Computed values

When L10 VRh is calculated with DFT (r2SCAN), the heat of formation is -0.40 eV atom⁻¹.
We ran r2SCAN+U on trigonal Cu3FeGaRh3O9 in P3m1, No. 156 and found that its max. atomic moment is 4.02 μB and its FM stabilisation energy against the most favourable competing order is -13 meV per magnetic atom.